- SiO2 (amorphous, dried, strained exposed Si, 1.4 free OH/nm²), reaction MoCl5 → MoCl4* + Cl* at a full inhibitor layer of butanethiol (bound by BuSH → C4H9S* + H*; 0.7 per nm²), 1.45 nm² supercell, gas pressure 10 Pa: transition-state theory on optB88-vdW//r²SCAN+rVV10 (remark: not checked against measurements; one patch of a glass that a learned potential made; the product can fall back, so it assumes a further step that takes 1 s; the slab has a lower form; with estimated vibrations) log₁₀ of the net reaction rate per surface site (s⁻¹) at 250 °C, side reactions ignored -2.5, log₁₀ of the net reaction rate per surface site (s⁻¹) at 400 °C, side reactions ignored -4.9, log₁₀ of the net reaction rate per surface site (s⁻¹) at 550 °C, side reactions ignored -6.4
- tungsten (110) surface with an ordered (2×1) oxygen adlayer in three-fold hollows at half-monolayer coverage, reaction H2 → H* + H* (on the surface's metal atoms), 1.13 nm² supercell, gas pressure 10 Pa: transition-state theory on optB88-vdW//r²SCAN+rVV10 (remark: r2SCAN+rVV10 missed its lab check on barriers; assumes that the H is carried off) log₁₀ of the net reaction rate per surface site (s⁻¹) at 150 °C, side reactions ignored 2.6, log₁₀ of the net reaction rate per surface site (s⁻¹) at 250 °C, side reactions ignored 2.8, log₁₀ of the net reaction rate per surface site (s⁻¹) at 350 °C, side reactions ignored 3.0, log₁₀ of the net reaction rate per surface site (s⁻¹) at 450 °C, side reactions ignored 3.1
- a-Si3N4 surface bearing 4.3 NH2 groups and 4.3 NH groups per nm², reaction N-H* + Hf(NMe2)4 → N-Hf(NMe2)3* + HNMe2 (Hf(NMe2)4 = tetrakis(dimethylamido)hafnium) at a full inhibitor layer of benzotriazole (bound by benzotriazole + NH2* → C6H4N3* + NH3; 3.4 per nm²), 1.16 nm² supercell, gas pressure 10 Pa: transition-state theory on rev-vdW-DF2//r²SCAN+rVV10 (remark: not checked against measurements; from a constrained structure, not a true saddle; its edge-sharing tetrahedra may be unusually reactive; one patch of a glass that a learned potential made; the final products' energy is unknown; the slab has a lower form; with estimated vibrations) log₁₀ of the net reaction rate per surface site (s⁻¹) at 150 °C, side reactions ignored -51.1, log₁₀ of the net reaction rate per surface site (s⁻¹) at 250 °C, side reactions ignored -42.6, log₁₀ of the net reaction rate per surface site (s⁻¹) at 350 °C, side reactions ignored -36.8
- amorphous HfO2 surface bearing 6.7 OH groups per nm², reaction O-[C5H13O2Si]* + Hf(NMe2)4 → O-Hf(NMe2)3* + [C5H13O2Si]NMe2* (Hf(NMe2)4 = tetrakis(dimethylamido)hafnium) at a full inhibitor layer of trimethoxy(propyl)silane (bound by Si(nPr)(OMe)3 + H* → SiC5H13O2* + CH4O; 2.5 per nm²), less one molecule per cell,, 1.19 nm² supercell, gas pressure 10 Pa: transition-state theory on ωB97M-V//r²SCAN+rVV10 (remark: not checked against measurements; a by-product's leaving isn't counted; from a constrained structure, not a true saddle; one patch of a glass that a learned potential made; other bonds change too; the product can fall back, so it assumes a further step that takes 1 s; the true top may be higher; with estimated vibrations) log₁₀ of the net reaction rate per surface site (s⁻¹) at 150 °C, side reactions ignored -18.1, log₁₀ of the net reaction rate per surface site (s⁻¹) at 250 °C, side reactions ignored -18.6, log₁₀ of the net reaction rate per surface site (s⁻¹) at 350 °C, side reactions ignored -18.9
- Mo (110), bare, reaction C2F3O* → CF3* + CO* at a full inhibitor layer of CF3COOH (bound by CF3COOH → C2OF3* + O* + ½ H2; 3.9 per nm²), A = 1.54 nm² per cell: transition-state theory on optB88-vdW//r²SCAN+rVV10 (remark: r2SCAN+rVV10 missed its lab check on layers' densities and losses; faster ways of decomposing weren't searched; the product can fall back, so it assumes a further step that takes 1 s; the products may lie far above their lowest places) log₁₀ of the net reaction rate per surface site (s⁻¹) at 150 °C, side reactions ignored -15.8, log₁₀ of the net reaction rate per surface site (s⁻¹) at 250 °C, side reactions ignored -12.8, log₁₀ of the net reaction rate per surface site (s⁻¹) at 350 °C, side reactions ignored -10.7, log₁₀ of the net reaction rate per surface site (s⁻¹) at 450 °C, side reactions ignored -9.2
- clean TiN(100) surface, reaction MoCl5 → MoCl4* + Cl* at a full inhibitor layer of 1,2,4-triazole (bound by triazole → C2H2N3* + ½ H2; 5.6 per nm²), less one molecule per cell,, 1.78 nm² supercell, gas pressure 10 Pa: transition-state theory on rev-vdW-DF2//r²SCAN+rVV10 (remark: not checked against measurements; from a constrained structure, not a true saddle; its electronic state is in doubt; the product can fall back, so it assumes a further step that takes 1 s; with estimated vibrations) log₁₀ of the net reaction rate per surface site (s⁻¹) at 250 °C, side reactions ignored 4.1, log₁₀ of the net reaction rate per surface site (s⁻¹) at 400 °C, side reactions ignored 2.4, log₁₀ of the net reaction rate per surface site (s⁻¹) at 550 °C, side reactions ignored -0.7
- bare Ru(0001), reaction [C6H17NSi2]H* + Ru(EtCp)2 → [C6H17NSi2]Ru(EtCp)* + EtCpH (Ru(EtCp)2 = bis(ethylcyclopentadienyl)ruthenium) at a full inhibitor layer of hexamethyldisilazane (bound by SiMe3(NHSiMe3) → Si2C6H18N* + ½ H2; 1.9 per nm²), less one molecule per cell,, 1.57 nm² cell, gas at 10 Pa: transition-state theory on rev-vdW-DF2//r²SCAN+rVV10 (remark: not checked against measurements; other bonds change too; the product can fall back, so it assumes a further step that takes 1 s; with estimated vibrations) log₁₀ of the net reaction rate per surface site (s⁻¹) at 150 °C, side reactions ignored -22.9, log₁₀ of the net reaction rate per surface site (s⁻¹) at 250 °C, side reactions ignored -18.3, log₁₀ of the net reaction rate per surface site (s⁻¹) at 350 °C, side reactions ignored -15.1
- amorphous Al2O3 surface bearing 7.2 OH groups per nm², reaction [CH3S]* + MoO2Cl2 → Cl* + [CH3S]MoO2Cl at a full inhibitor layer of methanethiol (bound by MeSH + OH* → CH3S* + H2O; 4.5 per nm²), less one molecule per cell,, 1.11 nm² supercell, gas pressure 10 Pa: transition-state theory on rev-vdW-DF2//r²SCAN+rVV10 (remark: not checked against measurements; one patch of a glass that a learned potential made; the slab has a lower form; with estimated vibrations) log₁₀ of the net reaction rate per surface site (s⁻¹) at 250 °C, side reactions ignored 0.4, log₁₀ of the net reaction rate per surface site (s⁻¹) at 400 °C, side reactions ignored -0.1, log₁₀ of the net reaction rate per surface site (s⁻¹) at 550 °C, side reactions ignored -0.3